the reaction Ru(C6H6)(chd)* → Ru(C6H6)* + chd* on Ru(0001) precovered with 7.5 H per nm² (1.59 nm² cell, chd: 1,3-cyclohexadiene) was studied in harmonic transition-state theory on RPBE//rev-vdW-DF2 (remark: only an estimate, as no saddle converged; may be too fast, as any rise to the separated fragments isn't counted; the reactant is unbound in this method, so this means little), where its decadic logarithm of the forward rate coefficient in s⁻¹ at 200 °C equals -21.7, its decadic logarithm of the forward rate coefficient in s⁻¹ at 300 °C equals -15.5 and its decadic logarithm of the forward rate coefficient in s⁻¹ at 400 °C equals -11.1. Within harmonic transition-state theory on RPBE//rev-vdW-DF2, the reaction Ni(dmap)2* → Ni(dmap)* + dmap* on Ni-terminated δ-Ni2Si(100) (axes b < a < c) (dmap: 1-dimethylamino-2-propoxide) (remark: DFT didn't follow the whole path) is found to have a decadic logarithm of the forward rate coefficient in s⁻¹ at 200 °C of 8.4, a decadic logarithm of the forward rate coefficient in s⁻¹ at 300 °C of 9.3, a decadic logarithm of the forward rate coefficient in s⁻¹ at 400 °C of 10.0, a log10 of the reverse reaction rate per site in s⁻¹ at unit coverages and 300 °C of -6.8 and a log10 of the reactive sticking coefficient at 300 °C of -6.6. Within harmonic transition-state theory on RPBE//rev-vdW-DF2, the reaction SiN(CH3)2* + H* → HN(CH3)2* + Si* on Si-terminated tetragonal WSi2(112) (remark: the saddle is only one stage's, and another may be higher; DFT didn't follow the whole path) is found to have a log10 k_fwd (s⁻¹ per site, unit coverages) at 200 °C of 1.8, a log10 k_fwd (s⁻¹ per site, unit coverages) at 300 °C of 3.8, a log10 k_fwd (s⁻¹ per site, unit coverages) at 400 °C of 5.2 and a log10 of the reverse reaction rate per site in s⁻¹ at unit coverages and 300 °C of 3.5. the reaction Al(CH3CH(CH2)CH3)(acac)* → Al(CH3CH(CH2)CH3)* + acac* on Al-terminated θ-CuAl2(001) (acac: acetylacetonate) was studied in harmonic transition-state theory on optB88-vdW//rev-vdW-DF2 (remark: the same calculation in rev-vdW-DF2 missed its lab check on barriers; DFT didn't follow the whole path), where its decadic logarithm of the forward rate coefficient in s⁻¹ at 200 °C equals 3.3, its decadic logarithm of the forward rate coefficient in s⁻¹ at 300 °C equals 5.0 and its decadic logarithm of the forward rate coefficient in s⁻¹ at 400 °C equals 6.2. SiCl* → Cl* + Si* on Co/Si-terminated CoSi(100) was studied in harmonic transition-state theory on RPBE//rev-vdW-DF2, where its decadic logarithm of the forward rate coefficient in s⁻¹ at 200 °C equals 11.7, its decadic logarithm of the forward rate coefficient in s⁻¹ at 300 °C equals 11.8, its decadic logarithm of the forward rate coefficient in s⁻¹ at 400 °C equals 11.9 and its log10 of the reverse reaction rate per site in s⁻¹ at unit coverages and 300 °C equals 11.5. Within harmonic transition-state theory on optB88-vdW//rev-vdW-DF2, the reaction Rh(CH3C(O)CHC(CH2)O)(acac)* → Rh(acac)* + CH3C(O)CHC(CH2)O* on Rh(211) (acac: acetylacetonate) (remark: the same calculation in rev-vdW-DF2 missed its lab check on barriers) is found to have a decadic logarithm of the forward rate coefficient in s⁻¹ at 200 °C of 2.7, a decadic logarithm of the forward rate coefficient in s⁻¹ at 300 °C of 4.3, a decadic logarithm of the forward rate coefficient in s⁻¹ at 400 °C of 5.5 and a log10 of the reverse reaction rate per site in s⁻¹ at unit coverages and 300 °C of 3.4. Within harmonic transition-state theory on RPBE//rev-vdW-DF2, CCH2CH2C* → 2 CH2C* on Ir(111) is found to have a decadic logarithm of the forward rate coefficient in s⁻¹ at 200 °C of -1.6, a decadic logarithm of the forward rate coefficient in s⁻¹ at 300 °C of 1.2, a decadic logarithm of the forward rate coefficient in s⁻¹ at 400 °C of 3.1 and a log10 of the reverse reaction rate per site in s⁻¹ at unit coverages and 300 °C of 1.9. Within harmonic transition-state theory on r2SCAN+rVV10//rev-vdW-DF2, the reaction Ir(PF3)3* → Ir(PF3)2* + PF3* on Si-terminated IrSi(011) (axes b < a < c) (remark: the same calculation in rev-vdW-DF2 missed its lab check on barriers; the saddle has no imaginary mode on a rigid slab) is found to have a decadic logarithm of the forward rate coefficient in s⁻¹ at 200 °C of 3.6, a decadic logarithm of the forward rate coefficient in s⁻¹ at 300 °C of 5.2, a decadic logarithm of the forward rate coefficient in s⁻¹ at 400 °C of 6.3 and a log10 of the reverse reaction rate per site in s⁻¹ at unit coverages and 300 °C of 0.5.